Computed values

Formula; Symmetry; Theory; Bulk modulus K [GPa]
In₃BPSb₃; R3m; DFT (PBEsol); 54
CdIn₂SnAs₄; I4̄2m; PET-MAD-S 1.6 (machine-learned potential); 54